Calculated properties

(100)-oriented YIrCoSi2 surface (I-4m2, tetragonal), film thickness 6.0 Å / PET-OMat-S (machine-learned potential) / surface energy: 2.00 J/m^2
(010)-oriented Cd5S3Se2 surface (Cm, monoclinic), film thickness 6.4 Å / PET-MAD-S 1.6 (machine-learned potential) / surface energy: 0.45 J/m^2
(11-20)-oriented In2Al3Sb5 surface (R3m, rhombohedral), film thickness 4.5 Å / PET-OMat-S (machine-learned potential) / surface energy: 0.37 J/m^2
(010)-oriented marcasite-type OsP2 surface, film thickness 14.7 Å / PET-MAD-S 1.6 (machine-learned potential) / surface energy: 2.22 J/m^2
(11-20)-oriented CoNiCu surface (P3m1, trigonal), film thickness 3.7 Å / MACE-MPA-0 (machine-learned potential) / surface energy: 2.10 J/m^2
(100)-oriented Sc3RuC4 surface (Immm, orthorhombic), film thickness 4.9 Å / r2SCAN meta-GGA / surface energy: 2.35 J/m^2
(010)-oriented TiGeSi surface (Fdd2, orthorhombic), film thickness 8.6 Å / r2SCAN meta-GGA / surface energy: 1.83 J/m^2
(010)-oriented GaAl3PAs3 surface (Cm, monoclinic), film thickness 8.0 Å / r2SCAN meta-GGA (remark: doubtful: it includes the strain energy of another functional's geometry) / surface energy: 0.85 J/m^2
(0001)-oriented α-quartz GeO2 surface (P3121, trigonal), film thickness 11.5 Å / SevenNet-l3i5 (machine-learned potential) / surface energy: 0.41 J/m^2
MoCr2Si6 (C222), (001) surface, 19.3 Å film / PET-OMat-S (machine-learned potential) / surface energy: 1.64 J/m^2
Pb3HgSeTe3 (Amm2), (010) surface, 6.1 Å film / rSCAN (remark: doubtful: it includes the strain energy of another functional's geometry) / surface energy: 0.38 J/m^2
(100)-oriented RuPt surface (Pmn21, orthorhombic), film thickness 4.1 Å / DFT (PBEsol) / surface energy: 2.80 J/m^2
(100)-oriented Ga4AlSb5 surface (Imm2, orthorhombic), film thickness 4.3 Å / DFT (PBEsol) / surface energy: 0.49 J/m^2
Ga3P2As (I-4m2), (100) surface, 3.9 Å film / SCAN (remark: doubtful: it includes the strain energy of another functional's geometry) / surface energy: 0.66 J/m^2
(010)-oriented InGaAl2Sb4 surface (Cm, monoclinic), film thickness 8.8 Å / DFT-LDA (remark: doubtful: it includes the strain energy of another functional's geometry) / surface energy: 0.62 J/m^2
YScN2 (P4/mmm), (110) surface, 21.3 Å film / PW91 (remark: doubtful: it includes the strain energy of another functional's geometry) / surface energy: 0.90 J/m^2